Computed values

With binary-encounter-Bethe (BEB) theory on Hartree-Fock orbitals with an ωB97M-V threshold, we obtain for gaseous CHI (name: iodomethylene) (remark: not checked against measurements; a ground state's spin is unsure) an electron-impact total ionization cross section (TICS) at 70 eV of 7.49 Å², an electron-impact total ionization cross section (TICS) at 100 eV of 6.94 Å², an electron-impact total ionization cross section (TICS) at 200 eV of 5.15 Å², an electron-impact total ionization cross section (TICS) at 500 eV of 2.87 Å² and an electron-impact total ionization cross section (TICS) at 1000 eV of 1.70 Å². With r2SCAN+rVV10, we obtain for C2H2 adsorbed on bare Si(100), with buckled dimers (p(2×2)) (coverage 0.85 per nm², intact) a deformation energy of the surface of 0.36 eV, an energy cost of distorting the adsorbate from its free geometry to its adsorbed geometry of 2.61 eV, an adsorbate-surface interaction energy relative to the deformed fragments of -6.01 eV, a nonlocal vdW term of the adsorption energy of -0.13 eV, a zero-point vibrational energy difference upon adsorption of 0.11 eV and an ω_max of the adsorbate (harmonic) of 3114 cm⁻¹. With r2SCAN+rVV10, we obtain for the reaction O-H* + Hf(MeCp)2Me(OMe) → O-Hf(MeCp)2(OMe)* + CH4 (Hf(MeCp)2Me(OMe) = methoxo(methyl)bis(methylcyclopentadienyl)hafnium) at a full inhibitor layer of acetic acid (bound by AcOH + OH* → C2H3O2* + H2O; 6.7 per nm²), less one molecule per cell, on non-crystalline HfO2 with 6.7 surface OH groups per square nanometer (simulation cell cross-section 1.19 nm²) (remark: not checked against measurements; a surface atom is drawn up, over an unknown barrier; one patch of a glass that a learned potential made) an adsorbed-product state energy with respect to the isolated reactants of -1.52 eV and an overall energy change of reaction from isolated reactants to isolated products of -1.33 eV. With RPBE on r2SCAN geometries, we obtain for Al_Ru in a-Ru70Ta30 (avg. over sites) (remark: the same calculation in r2SCAN missed its lab check; a learned potential made the glass; sites were chosen for an easy hop of the host's atom) a vacancy-assisted diffusion activation energy measured from the Ru self-diffusion value (difference of migration barriers, less the binding to the vacancy) of -0.36 eV. Calculations on an O DB with two Hf back bonds near the amorphous HfO2/monolayer WSe2 interface (1.2 Å from interface 2 on the amorphous HfO2 side) with TASK (remark: one site in one model; shallow levels aren't counted) yield a stable charge state across the band gap of monolayer WSe2 of -1 e. Calculations on P21/c-phase Hf0.5Zr0.5O2 with 3.12% of cation sites Al, 3.12% of cation sites Sc and 1.56% of O sites vacant to compensate charge (unstressed, disorder represented by a single Hf15Zr15AlScO63 quasirandom cell) with HSE06 yield an εr^S (static, mean) of 18.1, a smallest principal component of the clamped static dielectric tensor of 15.6, an intermediate principal static κ at fixed strain of 18.9 and a maximum principal static dielectric constant, strain-clamped of 19.7. Calculations on the gas-phase reaction Zr(SiH3)(NMe2)3 → Zr(NMe2)3 + SiH3 with ωB97M(2)//PBE0-D3(BJ) (remark: not checked against measurements) yield a bond dissociation enthalpy, ΔH_298 of 283.0 kJ/mol. With r²SCAN, we obtain for chlorine substituting for carbon in 4H-SiC (lowest formation energy configuration for each q) (remark: not checked against measurements) a lowest of the three principal elastic dipole components, charge +2, Fermi level pinned to the VBM (positive = lattice dilation) of 9.2 eV, an elastic dipole P_mid (intermediate eigenvalue, positive for outward expansion of the crystal), charge +2, EF = VBM of 18.7 eV and a largest principal value of the elastic dipole tensor in charge state +2 with the Fermi level at the VBM (positive for lattice expansion) of 20.9 eV. Calculations on an isolated pair of neutral Ti and Br atoms (lowest electronic state found, the interaction energy over the bare nuclei's repulsion) with scalar-relativistic r2SCAN (remark: not checked against measurements) yield an interatomic screening function at 0.25 Å separation of 0.186, an interatomic screening function at 0.3 Å separation of 0.146, an interatomic screening function at 0.35 Å separation of 0.118, an interatomic screening function at 0.4 Å separation of 0.0943, an interatomic screening function at 0.45 Å separation of 0.0742 and an interatomic screening function at 0.5 Å separation of 0.0594. With r2SCAN+rVV10, we obtain for the reaction Hf(NMe2)4 → Hf(NMe2)3* + NMe2* (Hf(NMe2)4 = tetrakis(dimethylamido)hafnium) at a full inhibitor layer of butanal (bound by butanal → C4H7O* + ½ H2; 3.8 per nm²), less one molecule per cell, on clean Ru(0001) surface (simulation cell cross-section 1.57 nm²) (remark: not checked against measurements; a higher saddle may lie on the way; the inhibitors move aside, over an unknown barrier) a ΔE‡ relative to the separated reactants of -0.86 eV, an activation energy Ea referenced to the adsorbed state of 0.29 eV and an increase in TS energy caused by the inhibitor, relative to the uninhibited surface, each at its best site of 2.33 eV. With TASK, we obtain for C_O with an additional H near the a-SiO2/a-InGaZnO4 interface, model 2 (1.7 Å from interface 1 on the amorphous SiO2 side) (remark: one site in one model; one charge is only metastable; the same calculation in HSE06 missed its lab check) a defect level (0/-1) above EV of a-InGaZnO4 of 3.01 eV. Calculations on fluorine substituting for oxygen in cubic Sc2O3 (lowest formation energy configuration for each q) with HSE06 (remark: not checked against measurements) yield a V_rel (q = +1, EF = VBM) of 1.3 Å^3, a relaxation volume (charge state +1, electron reservoir at the CBM) of 2.6 Å^3, a min. slope of formation energy vs. (001) biaxial tensile strain across orientational variants of the defect, q = +1, EF = VBM of -20 meV/%, a (dE_f/dε_∥)_max over orientations, (001) biaxial strain, tension positive, q = +1, EF = E_VBM of -9 meV/%, a strain derivative of the defect formation energy for uniaxial stress along [110] (tensile strain positive), charge state +1, EF at the VBM, minimum over defect orientations of -11 meV/% and a max. dE_f/dε over orientations (uniaxial stress ∥ [110], tensile ε > 0, q = +1, EF = E_VBM) of 4 meV/%. Calculations on the gas-phase reaction Ru(chd)(CO)2 + cyclo[NHSiH2NHSiH2] → RuH(cyclo[NSiH2NHSiH2])(chd)(CO)2 (second reactant: a molecular model of a silazane ring of two Si; surface modeled: silicon nitride; chd: 1,3-cyclohexadiene) with transition-state theory with Eckart tunneling on PW6B95-D3(BJ)//ωB97X-D3(BJ) (remark: not checked against measurements; the pair has a much lower bound form, so the molecule may stay on the site instead; a structure keeps a stray imaginary mode) yield a log10(k∞/cm³ molecule⁻¹ s⁻¹) at 100 °C of -25.9, a log10(k∞/cm³ molecule⁻¹ s⁻¹) at 200 °C of -23.7, a log10(k∞/cm³ molecule⁻¹ s⁻¹) at 300 °C of -22.3 and a log10(k∞/cm³ molecule⁻¹ s⁻¹) at 400 °C of -21.2. With LAK with a full core hole on r2SCAN geometries, we obtain for an O atom (neighbours Ga at 1.85 Å (which has 4 O), Ga at 1.88 Å (5 O), Zn at 1.94 Å (4 O)) in melt-quenched amorphous InGaZnO4 (quench rate 3 K/ps) (pristine, quenched model 1, 1 eV broadening, energies calibrated against the measured ZnO peak) (remark: such values missed their lab check; a learned potential made the glass) an O K-edge absorption onset at a cross section of 0.25 Mb of 532.76 eV, a normalized first moment of the O K-edge XAS spectrum over 528–548 eV of 538.46 eV, a location of the 1st of 2 maxima in the O K-edge absorption cross-section of 535.1 eV and an O K-edge NEXAFS peak energy (2nd peak out of 2) of 545.1 eV. With HSE06 ΔSCF on r2SCAN+rVV10 geometries, we obtain for a surface Ga atom (bonded to 3 N, and to N of the adsorbate; 0.1 Å below the adsorbate-free surface's top heavy atom) beside intact adsorbed aniline on bare GaN(10-10) (coverage 1.01 per nm²) (remark: its lab check passed, but had no case like this) a Ga 2p3/2 chemical shift referenced to the substrate's own Ga 2p3/2 line of 0.36 eV. Calculations on a Si atom (in Cl2Si; bonded to 2 Cl, and to Co and Si of the surface) of reacted SiHCl3 (split into Cl2Si (on Co and Si), H (on Si) and Cl (on Co and Si)) on bare CoSi2(111), ending in a Si-Co-Si trilayer (coverage 0.91 per nm²) with PBEsol ΔSCF on r2SCAN+rVV10 geometries (remark: not checked against measurements; other products may be lower) yield an EB(Si 2p3/2) + φ(adsorbate-free surface) − EB(Si 2p3/2 of gaseous SiHCl3, site bonded to H and 3 Cl) of -2.94 eV.